amorphous In-Zn oxide (In:Zn = 1:3), O atom (bonded to 2 In and 2 Zn; 3.01 Å from the defect) at an O vacancy holding one H (charge +1; as H on metal; the missing O was bonded to 2 In and 2 Zn; nearest metals Zn at 1.8 Å, In at 2.2 Å, In at 2.4 Å, Zn at 2.6 Å and Zn at 3.0 Å) / r²SCAN (remark: such values missed their lab check; a learned potential made the glass; the sign means little, as η is near 1) / ¹⁷O quadrupolar coupling constant C_Q: 1.48 MHz / EFG asymmetry parameter η: 0.93